First-principles data

With N12-SX, we obtain for Si5C [I-4m2] (+2.25% biaxial strain in the (001) plane) (remark: doubtful) a calculated min. direct gap of 0.227 eV.